Computed values

* cubic ordered Sn0.25Si0.75C (P-43m, no. 215), +1% biaxial strain in the (111) plane, other dimensions held: GGA-PBE average electron effective mass 0.55 m_e
* tetragonal SrAl2TiO6 (I-42m, no. 121): GGA-PBE directional harmonic mean hole mass ⟨1/m_h*⟩⁻¹ 1.034 m_e
* tetragonal Li2ClF (P4/mmm, no. 123), +1.5% uniaxial strain along [100]: GGA-PBE volume 13.3 Å^3/atom
* Pb2HfTaO6 (Fm-3m): GGA-PBE DOS at the Fermi level 0.460 states/eV per atom